HSE gives an O vacancy with added N near the interface of amorphous HfO2 on amorphous InGa3Zn2O8 (0.1 Å into the amorphous HfO2 from interface 2) (remark: one site in one model; this method missed its lab check) an isotropic N-14 hyperfine coupling constant of the atom with the largest spin density, charge state +3 of 22.7 MHz.
HSE06 ΔSCF on r2SCAN+rVV10 geometries predicts that a C atom (bonded to 3 H and Si; one of 3 alike) of intact adsorbed SiMe3(NEt2) on dried a-SiO2 slab with a free OH coverage of 1.4 nm⁻² and strained Si exposed at the surface (coverage 0.69 per nm²) (remark: not checked against measurements; one small patch, and a learned potential made the glass; the surface is metastable, as it has a lower form) has a core-level C 1s binding-energy shift (relative to C bonded to 3 H and Si in gaseous SiMe3(NEt2)) of 0.93 eV.
RPBE on rescaled PBEsol geometries gives the solute Ru on the (110) surface of Mo in Im-3m (unreconstructed, with the step along [1-11], on the vicinal (5 4 -1) surface with terraces 11.5 Å wide, one Ru per 8.1 Å of step, with Ru in place of a top-layer Mo atom in the terrace's middle) a Ru site moment, m(Ru) of 0.0 Bohr magnetons.
optB88-vdW//rev-vdW-DF2 predicts that Mo((CH3)3CN)(N(CH3)2)2 adsorbed on Si-terminated Mo3Si(110) (remark: the same calculation in rev-vdW-DF2 missed its lab check) has a formation energy referenced to solid Mo and gas-phase CH4, NH3 and H2 of 4.52 eV.
DD-PBE0 gives interstitial H in amorphous In-Ga-Zn oxide (In:Ga:Zn = 3:2:1) (174-atom sample no. 6) (remark: a learned potential made the glass; not checked against measurements) a charge transition level ε(+1/-1) below the CBM using the lowest-energy site of each charge state (-1 state restricted to the hydride) of -0.62 eV and an EC − ε(+1/-1) with each charge state at its lowest-energy site of -0.33 eV.
rev-vdW-DF2 gives adsorbed C2F4 on bare Cu(111) (coverage 1.14 per nm², intact) (remark: the same calculation in r2SCAN+rVV10 missed its lab check) an energy of adsorption, negative when adsorption is favorable of -0.26 eV.
HISS gives oxygen interstitial (O_i) in amorphous In-Ga oxide with In:Ga = 1:1 (at a site where it rests at charge 0 as a peroxide ion, with O bonded to Ga at 1.95 Å, and O bonded to Ga at 1.92 Å, Ga at 1.96 Å, Fermi level at the conduction band minimum, against ½O2) (remark: a learned potential made the glass; not checked against measurements, and a related check on crystals missed; one site in one model) an E_form, charge state 0 of 0.91 eV and an E_form, charge state -2 of -1.75 eV.
HSE06 on r2SCAN geometries predicts that an O atom (bonded to 2 In, 1 Ga and 1 Zn; to 1 In, 1 Ga and 1 Zn without the defect; 2.95 Å from the defect) at an O vacancy holding one H (charge +1; as H on metal; the missing O was bonded to 1 In and 2 Ga; nearest metals Ga at 1.8 Å, Ga at 2.0 Å, In at 2.5 Å, In at 3.2 Å and Zn at 3.2 Å) in non-crystalline InGaZnO4 formed by cooling at 270 kelvin per picosecond (remark: such values missed their lab check; a learned potential made the glass; includes a lasting rearrangement of the glass) has a nuclear quadrupole coupling constant C_Q of ¹⁷O of 3.78 MHz.
rev-vdW-DF2//r2SCAN+rVV10 predicts that the reaction Ba(acac)* + F* → Ba vacancy + BaF(acac)(g) at a top Ba atom (originally bonded to 7 F) on (111) surface of BaF2 (1.48 nm² cell) (remark: not checked against measurements) has an E_des(etch product) of 4.91 eV.
PBEsol on rescaled r2SCAN geometries gives hydrogen at an interstitial site in cubic AlMo3 in Pm-3n, cubic (under 1 bar of H2, if no compound forms) (remark: not checked against measurements) a base-10 logarithm of the solid solubility of hydrogen at 100 °C in atoms per matrix atom of -7.7, a base-10 logarithm of the solid solubility of hydrogen at 400 °C in atoms per matrix atom of -5.7 and a base-10 logarithm of the solid solubility of hydrogen at 800 °C in atoms per matrix atom of -4.7.
GGA-PBEsol predicts that F_i at the t-WSi2(110)/3C-SiC(111) CSL interface (Si-terminated SiC) (one solute atom per 0.71 nm², matched at 4:9 surface cells, rotated by 0.2°, SiC strained by -1.7% and -2.5%) (remark: not checked against measurements; an idealized interface, with no sites tried inside the SiC) has a ΔE_seg for the preferred segregation site, vs an interstitial site in bulk WSi2 (<0 = bound) of -4.55 eV.
r2SCAN+rVV10 predicts that SiI4/α-Al2O3(0001) (clean surface) (coverage 0.73 per nm², intact) (remark: at best metastable, as a reacted form is lower in r2SCAN+rVV10) has a d_min(I_ads-Al_surf) of 2.98 angstrom and a maximum change in I–Si bond length upon adsorption of 0.016 angstrom.
r2SCAN+rVV10 gives a slab model of the orthorhombic Pca21 ZrO2 (101) surface (free-standing, 12 cation layers) (polar axis c, 1×2 cell, with 1 × (O²⁻ added on the positive face and O²⁻ taken off on the negative face) per 74 Å² cell) (remark: not checked against measurements; the k-mesh can miss a band edge) a bulk-referenced electron affinity (positive polarization face) of 2.52 eV and an EA (bulk band edge, negative polar face) of 1.94 eV.
RPBE on r2SCAN geometries predicts that Co on Ta's site in TiTaN2 in I41/amd (an ordered alloy) (remark: not checked against measurements) has a dissolution energy of Co with elemental bulk Co and Ta as reference states of 2.02 eV.
r2SCAN on r2SCAN+rVV10 geometries gives a C atom (bonded to 3 H and Si; one of 3 alike) of intact adsorbed SiMe3(NMe2) on bare AlN(10-10) (coverage 1.08 per nm²) (remark: at best metastable, as a reacted form is lower) a ground-state QTAIM charge of C of -0.87 e, a net Bader charge of the core-ionized carbon atom, core-hole charge included of -1.41 e, a Bader electrons gained by the adsorbate upon core-hole creation (overestimates the charge transfer) of 0.12 and a range (max − min) of C 1s shifts over like atoms in the initial-state approximation of 0.33 eV.
HSE06 on r2SCAN geometries predicts that a Ga atom (bonded to 5 O at 1.87 to 2.16 Å) in amorphous ternary oxide containing gallium and zinc in a mole ratio of 5 to 1 (defect-free, quenched sample 1) (remark: such values missed their lab check; a learned potential made the glass) has a ⁷¹Ga QCC (C_Q) of 16.3 MHz.
r2SCAN+rVV10 gives a C atom (in C5HF6O2; bonded to O and 2 C; one of 2 alike) of reacted hexafluoroacetylacetone (enol) (split into C5HF6O2 (on Hf) and H (on O)) on hydroxylated monoclinic HfO2(-111), with 2.3 terminal OH and 2.3 bridging OH per nm² (coverage 0.76 per nm²) (remark: other products may be lower) a bonded C–O distance of 1.24 angstrom, a shortest C–C bond length of 1.40 angstrom, a longest C–C bond length of 1.55 angstrom and a height relative to the topmost heavy atom of the surface before adsorption of 1.6 angstrom.
transition-state theory on r2SCAN+rVV10 gives the reaction C2H5O* → C2H4O + H* at a full inhibitor layer of ethanol (bound by EtOH → C2H5O* + ½ H2; 6.7 per nm²) on pristine W(110) (1.48 nm² cell) (remark: this method missed its lab check on layers' densities and losses; the loss may only thin the layer; with estimated vibrations) a log10 of the site-normalised net rate (s⁻¹) at 150 °C, parallel reactions not considered of 0.0, a log10 of the site-normalised net rate (s⁻¹) at 250 °C, parallel reactions not considered of 3.3, a log10 of the site-normalised net rate (s⁻¹) at 350 °C, parallel reactions not considered of 5.5 and a log10 of the site-normalised net rate (s⁻¹) at 450 °C, parallel reactions not considered of 7.0.
r2SCAN-D4//ωB97X-D3(BJ) gives an intermediate of the gas-phase ligand exchange Ti(N(CH3)2)4 + SiH2Cl2 → Ti(N(CH3)2)3Cl + SiH2ClN(CH3)2 (singlet, with both the old and the new bonds, off the path) (remark: not checked against measurements) an enthalpy at 298 K with respect to the infinitely separated reactants of -22.0 kJ/mol.
r²SCAN gives a threefold-coordinated Ge atom with one dangling bond and three O neighbours, near the interface between GeO2 and Ge(111) (5.9 Å into the amorphous GeO2 from interface 2, total charge 0, reaction: Ge• + H2 → Ge-H + H) (remark: one path at one site in one model; only H's modes are counted; not checked against measurements) a ZPE correction to the forward barrier (H) of -0.084 eV, a change in forward barrier height due to zero-point energy, deuterated of -0.059 eV, a ZPE correction to the reverse activation energy (H) of -0.033 eV, a ZPE(transition state) − ZPE(final state) for deuterium of -0.023 eV, a reaction ZPE change, products minus reactants, with ¹H of -0.051 eV and a zero-point vibrational energy (ZPVE) correction to the energy of reaction, deuterium case of -0.036 eV.
r²SCAN predicts that Ti at the coincidence-site-lattice (CSL) interface of Cu(111) and trigonal Ta2N(0001) with Ta termination (substituting on the most open Cu site, one solute atom per 0.72 nm², matched at 13:9 surface cells, rotated by 13.9°, Ta2N strained by -1.2% and -1.2%) (remark: not checked against measurements; an idealized interface, with no sites tried inside the Ta2N) has a segregation energy relative to a substitutional site in bulk Cu (negative = favorable segregation) of -0.40 eV.
ωB97M(2)//PBE0-D3(BJ) gives the gas-phase reaction Ru(CO)3(tBu-dad) → Ru(CO)3 + tBu-dad (tBu-dad: 1,4-di-tert-butyl-1,4-diazabutadiene) (remark: not checked against measurements) a bond dissociation energy at 298 K (as an enthalpy) of 284.2 kJ/mol.
HSE gives interstitial Mo in rhombohedral YOF in R-3m (remark: a lower state may be missing; less sure for a partly filled d or f shell; the host's gap may be too narrow; this method missed its lab check) a (0/+1) CTL above the VBM of 5.50 eV and a (0/+1) CTL below the CBM of 1.13 eV.
rev-vdW-DF2//r2SCAN+rVV10 predicts that the etch step SOCl2(g) → Cl (on 1 Si) + SOCl (on 1 N and 1 Si) (SOCl2 breaking its S-Cl bond) on bare β-Si3N4(0001) (1.50 nm² cell) (remark: not checked against measurements; the surface is metastable, as it has a lower form) has an energy of reaction (infinitely separated reactants to product) of -4.02 eV.
r²SCAN predicts that an O atom (bonded to 4 In at 2.12 to 2.31 Å) in amorphous 4:1:1 indium-gallium-zinc oxide (defect-free, quenched sample 1) (remark: such values missed their lab check; a learned potential made the glass) has a nuclear quadrupole coupling constant C_Q of ¹⁷O of 2.76 MHz and an electric field gradient asymmetry parameter of 0.52.
B2GP-PLYP-D3(BJ)//ωB97X-D3(BJ) predicts that the electron-attachment-induced fragmentation of vapor-phase Ta(CF3)F4 into Ta(CF3)F3⁻ and neutral F (remark: not checked against measurements) has an Eth (thermochemical, 0 K) of 4.05 eV.
RPBE predicts that a 3-atom Rh cluster on bare C54-TiSi2(001) (lowest form found, including any reaction with the surface) (remark: the same calculation in r2SCAN+rVV10 missed its lab check; it reacts with the surface, and a lower structure may well be missing; the thin slab distorts; the surface is metastable, as it has a lower form) has an excess energy per atom relative to the bulk metal of -0.76 eV and a binding energy per atom relative to free atoms (positive = bound) of 5.75 eV.
rev-vdW-DF2 gives the reaction Ti(CH3NCH2)(N(CH3)2)3* → Ti(N(CH3)2)3* + CH3NCH2* on Al-terminated γ-TiAl(110) (remark: this method puts whole depositions too far uphill) a reaction energy at infinite separation of the adsorbed species of -0.84 eV.
transition-state theory on PBEsol with r2SCAN+rVV10's prefactor gives a lone Ru adatom on the In-alloyed Ta(110) surface, with In in 25% of top-layer sites (remark: not checked against measurements; the added element's arrangement is assumed) a hopping rate per path in the easiest direction at 25 °C of 1e-19 s⁻¹, a hopping rate per path in the easiest direction at 100 °C of 2.1e-13 s⁻¹, a hopping rate per path in the easiest direction at 250 °C of 3.4e-06 s⁻¹ and a hopping rate per path in the easiest direction at 400 °C of 0.033 s⁻¹.
harmonic transition-state theory on optB88-vdW//rev-vdW-DF2 gives the reaction SiCl* → Cl* + Si* on Si-terminated MnP-type RhSi(011) (axes b < a < c) (remark: the same calculation in rev-vdW-DF2 missed its lab check on barriers) a log₁₀ of the forward rate constant kf (s⁻¹) at 200 °C of 8.0, a log₁₀ of the forward rate constant kf (s⁻¹) at 300 °C of 8.7, a log₁₀ of the forward rate constant kf (s⁻¹) at 400 °C of 9.3 and a log10 of the reverse rate constant in s⁻¹ at 300 °C, per site at unit coverages of 5.5.
HSE predicts that amorphous gallium zinc oxide (1:1 Ga:Zn) with one O replaced by F (at an O site originally bonded to Ga at 1.83 Å, Zn at 1.97 Å, Zn at 2.07 Å, Zn at 2.31 Å, Fermi level at the conduction band minimum, against ½F2 and ½O2) (remark: a learned potential made the glass; not checked against measurements; one site in one model) has an E_form, charge state +1 of -0.24 eV and an E_form, charge state -1 of 0.45 eV.
r2SCAN+rVV10 predicts that t-phase HfO2 (P42/nmc) with 3.12% Ca (cation-site basis) and 1.56% compensating O vacancies (O-site basis) (clamped to the polar phase's (111) plane at -2% biaxial strain, in its own lowest orientation, one quasi-random Hf31CaO63 cell) (remark: the tetragonal cell is distorted, and is tetragonal only on average) has a mean atomic charge of Ca from Bader analysis of 1.58 e, a mean atomic charge of Hf from Bader analysis of 2.72 e and a mean atomic charge of O from Bader analysis of -1.37 e.